Calculated properties

compound  case  method  remark  result
As in place of one Pt atom in the top plane of the Pt(111) surface  -  rev-vdW-DF2  -  z(As) − z(top atoms of clean surface) -0.08 Å; off-centre displacement of the arsenic atom 0.15 Å; closest arsenic–platinum contact distance 2.66 Å; Bader net atomic charge Q(As) 0.43 e; maximum host-atom displacement 0.07 Å
substitutional arsenic impurity on a host site 0.7 Å below the stepped (211) face of rhodium  -  rev-vdW-DF2  -  z(As) − z(top atoms of clean surface) -0.71 Å; off-centre displacement of the arsenic atom 0.06 Å; closest arsenic–rhodium contact distance 2.60 Å; Bader net atomic charge Q(As) 0.16 e; maximum host-atom displacement 0.09 Å
As_Rh substitutional defect 3.3 Å beneath the Si-terminated MnP-type RhSi(011) surface  lattice parameters b < a < c  rev-vdW-DF2  a whole plane shifted sideways, so it may depend on the slab's size  z(As) − z(top atoms of clean surface) -3.13 Å; off-centre displacement of the arsenic atom 0.34 Å; closest arsenic–silicon contact distance 2.50 Å; closest arsenic–rhodium contact distance 2.59 Å; Bader net atomic charge Q(As) -0.17 e; maximum host-atom displacement 0.53 Å
substitutional As at a top-layer Si site of the Si/Ti-terminated Ti5Si3(0001) surface  -  rev-vdW-DF2  -  z(As) − z(top atoms of clean surface) 0.13 Å; off-centre displacement of the arsenic atom 0.13 Å; closest arsenic–titanium contact distance 2.55 Å; Bader net atomic charge Q(As) -1.36 e; maximum host-atom displacement 0.13 Å
substitutional As on one Si site 1.9 Å below the Si-terminated NbSi2(10-12) surface  -  rev-vdW-DF2  -  z(As) − z(top atoms of clean surface) -1.81 Å; off-centre displacement of the arsenic atom 0.10 Å; closest arsenic–silicon contact distance 2.54 Å; closest arsenic–niobium contact distance 2.57 Å; Bader net atomic charge Q(As) -0.77 e; maximum host-atom displacement 0.23 Å
Al-terminated θ-CuAl2(001) with one Cu atom 1.0 Å below the surface replaced by As  As displaced from the lattice site after relaxation  rev-vdW-DF2  -  z(As) − z(top atoms of clean surface) 1.29 Å; off-centre displacement of the arsenic atom 2.27 Å; closest arsenic–aluminum contact distance 2.60 Å; Bader net atomic charge Q(As) -1.61 e; maximum host-atom displacement 0.11 Å
As in place of one Ni atom 4.3 Å below the Al-terminated NiAl(100) surface  -  rev-vdW-DF2  -  z(As) − z(top atoms of clean surface) -4.06 Å; off-centre displacement of the arsenic atom 0.24 Å; closest arsenic–nickel contact distance 2.50 Å; closest arsenic–aluminum contact distance 2.64 Å; Bader net atomic charge Q(As) -1.40 e; maximum host-atom displacement 0.39 Å
As substituting for one Co atom at a depth of 4.1 Å in Al/Co-terminated CoAl(110)  -  rev-vdW-DF2  -  z(As) − z(top atoms of clean surface) -3.93 Å; off-centre displacement of the arsenic atom 0.21 Å; closest arsenic–aluminum contact distance 2.55 Å; closest arsenic–cobalt contact distance 2.68 Å; Bader net atomic charge Q(As) -1.41 e; maximum host-atom displacement 0.26 Å
As in place of one N atom 0.8 Å below the N-terminated ε-TaN(10-11) surface  As displaced from the lattice site after relaxation  rev-vdW-DF2  -  z(As) − z(top atoms of clean surface) 0.98 Å; off-centre displacement of the arsenic atom 1.82 Å; closest arsenic–tantalum contact distance 2.56 Å; closest arsenic–nitrogen contact distance 2.99 Å; Bader net atomic charge Q(As) -0.73 e; maximum host-atom displacement 0.17 Å
As_Co defect 0.1 Å beneath the Co/Si-terminated (100) surface of CoSi  -  rev-vdW-DF2  metastable, as the impurity lies lower away from the site  z(As) − z(top atoms of clean surface) 0.43 Å; off-centre displacement of the arsenic atom 0.58 Å; closest arsenic–silicon contact distance 2.46 Å; closest arsenic–cobalt contact distance 2.55 Å; Bader net atomic charge Q(As) -0.34 e; maximum host-atom displacement 0.31 Å
substitutional As at the Si site 2.1 Å below the Sc-terminated ScSi(010) surface  axes c < a < b  rev-vdW-DF2  -  z(As) − z(top atoms of clean surface) -2.22 Å; off-centre displacement of the arsenic atom 0.14 Å; closest arsenic–scandium contact distance 2.67 Å; closest arsenic–silicon contact distance 2.71 Å; Bader net atomic charge Q(As) -1.48 e; maximum host-atom displacement 0.15 Å
As in place of one Si atom in the top plane of the Si/Ti-terminated C54-TiSi2(131) surface  shortest axis a, longest axis c  rev-vdW-DF2  -  z(As) − z(top atoms of clean surface) 0.21 Å; off-centre displacement of the arsenic atom 0.22 Å; closest arsenic–titanium contact distance 2.54 Å; closest arsenic–silicon contact distance 2.61 Å; Bader net atomic charge Q(As) -0.87 e; maximum host-atom displacement 0.18 Å
As_Ru in RuSi(110) (CsCl type, Ru/Si termination, depth 0.2 Å)  As displaced from the lattice site after relaxation  rev-vdW-DF2  metastable, as the impurity lies lower away from the site  z(As) − z(top atoms of clean surface) 1.55 Å; off-centre displacement of the arsenic atom 2.18 Å; closest arsenic–silicon contact distance 2.37 Å; closest arsenic–ruthenium contact distance 2.42 Å; Bader net atomic charge Q(As) -0.21 e; maximum host-atom displacement 0.19 Å
As in place of one Pt atom 4.0 Å below the Si-terminated PtSi(011) surface  axes b < a < c  rev-vdW-DF2  -  z(As) − z(top atoms of clean surface) -3.95 Å; off-centre displacement of the arsenic atom 0.33 Å; closest arsenic–silicon contact distance 2.39 Å; closest arsenic–platinum contact distance 2.77 Å; Bader net atomic charge Q(As) -0.37 e; maximum host-atom displacement 0.25 Å
As in place of one Si atom 0.7 Å below the Si/Ti-terminated TiSi(210) surface  axes b < c < a  rev-vdW-DF2  -  z(As) − z(top atoms of clean surface) -0.50 Å; off-centre displacement of the arsenic atom 0.18 Å; closest arsenic–silicon contact distance 2.48 Å; closest arsenic–titanium contact distance 2.50 Å; Bader net atomic charge Q(As) -1.19 e; maximum host-atom displacement 0.10 Å
substitutional As at the Co site 0.7 Å below the Si-terminated CoSi2(111) surface  As displaced from the lattice site after relaxation  rev-vdW-DF2  -  z(As) − z(top atoms of clean surface) 1.30 Å; off-centre displacement of the arsenic atom 1.99 Å; closest arsenic–silicon contact distance 2.49 Å; Bader net atomic charge Q(As) -0.42 e; maximum host-atom displacement 0.05 Å
As in place of one Al atom 5.3 Å below the Al-terminated Al3Ta(110) surface  -  rev-vdW-DF2  -  z(As) − z(top atoms of clean surface) -5.32 Å; off-centre displacement of the arsenic atom 0.02 Å; closest arsenic–aluminum contact distance 2.74 Å; closest arsenic–tantalum contact distance 2.82 Å; Bader net atomic charge Q(As) -1.27 e; maximum host-atom displacement 0.10 Å
As in place of one Ti atom 2.2 Å below the TiN(100) surface  -  rev-vdW-DF2  -  z(As) − z(top atoms of clean surface) -2.07 Å; off-centre displacement of the arsenic atom 0.13 Å; closest arsenic–nitrogen contact distance 2.04 Å; Bader net atomic charge Q(As) 1.45 e; maximum host-atom displacement 0.08 Å